First-principles data

Im-3m Ta(110) on Fm-3m SrF2(111), fit 3 / r²SCAN+rVV10 (remark: this method failed a lab check: work of separation) / work of separation 0.695 J/m^2
Pm-3m FeCo(110) on Fm-3m CsH(110) / r²SCAN+rVV10 with HSE06 band edges (remark: this method failed a lab check: a barrier's change between two metals on one substrate) / electron injection barrier 0.325 eV / hole injection barrier 2.90 eV